Simulation summary

Compound, Symmetry, System, Theory, Longitudinal speed of sound in a polycrystal [km/s], Transverse speed of sound in a polycrystal [km/s], Elastic Debye temperature [K], lab value
B2 RuSi, -, -, MACE-MPA-0 (machine-learned potential), 7.414, 3.744, 536.8, -
cubic CuK2AsCl6, Fm-3m, -, SevenNet-l3i5 (machine-learned potential), 3.785, 1.433, 164.4, -
antiperovskite PbSr3O, -, -, GGA-PBEsol, 4.026, 2.505, 274.7, -
cubic ZrSnO3, Pm-3m, with the lattice vectors of PbZrO3, PET-OMAD-S (machine-learned potential), 6.437, 3.424, 470.5, -
cubic GaLi3, Fm-3m, with the lattice vectors of Li3Ag, MACE-MPA-0 (machine-learned potential), 4.156, 2.529, 322.4, -
B1 PbSe, -, -, GFN1-xTB (tight binding), 4.208, 2.309, 258.8, "longitudinal speed of sound 3220 m/s, or 3.22 km/s (NaCl type), transverse speed of sound 1760 m/s (NaCl type), Debye temperature 141 K (rock-salt)"
B2 ScAg, Pm-3m, -, SevenNet-0 (machine-learned potential), 3.883, 1.467, 181.2, -
WS3, Pm-3m, -, PET-MAD-S 1.6 (machine-learned potential), 5.970, 2.660, 304.3, -
cubic Sn3ZnTe4, Pm-3m, -, SevenNet-0 (machine-learned potential), 3.041, 1.592, 169.7, -
cubic As2Os2O7, Fd-3m, -, SevenNet-0 (machine-learned potential), 6.482, 3.195, 468.9, -
cubic ZrN, Fm-3m, with the lattice vectors of NbN, PET-OMat-S (machine-learned potential), 8.613, 4.539, 678.3, "unstrained ZrN (B1, Fm-3m): Debye temperature 515 K (calorimetric, computed per mole of metal atoms only, low-temperature specific heat)"
rock-salt AlAs, -, -, PET-MAD-S 1.6 (machine-learned potential), 5.781, 3.308, 415.1, "AlAs (F-43m): longitudinal speed of sound 5.7 km/s (approximate, derived from GaAs/AlAs superlattice line frequencies with elastic model, along growth axis, Raman folded acoustic phonons); AlAs (cubic, F-43m): Debye temperature 417 K (300 K)"